DFT results

[r2SCAN+rVV10] initially bare C-type (bixbyite) Y2O3(111) after HF adsorption to a surface coverage of 3.1 per square nanometer, surface area of 1.94 nm² per cell (remark: from a provisional projection): avg. ICOHP (O–Y back bonds, intact), before modification, surface O binding 1 added H = -4.45 eV, post-modification mean ICOHP of surviving back bonds to Y at surface O bonded to 1 added H = -2.50 eV